Calculated properties

formula  symmetry  case  functional  me* [m0]
HfZrTi2O8  Imm2  -  LAK  1.41
CdHfSi2O7  C2  (100) biaxial strain, ε∥ = -2.4%, ε⊥ = 0  DFT-PBEsol  0.48
Ca5ZnO6  P-6m2  (0001) biaxial strain, ε∥ = +3%, ε⊥ = 0  DFT-r2SCAN  0.47
SnSrHf2O6  P4/mmm  -  DFT-r2SCAN  0.85
cristobalite-like GeSe2  I-42d  -1.6% uniaxial strain along [100]  DFT (LDA)  0.52
SnGe2O6  C222  -  DFT-PBE  0.37
Tl2MgZnH6  Fm-3m  +1.6% (110) biaxial strain  DFT-PBEsol  0.25
Sr2PbTiO6  P4mm  shear strain of +3% between the [110] and [001] directions  mBJ  0.42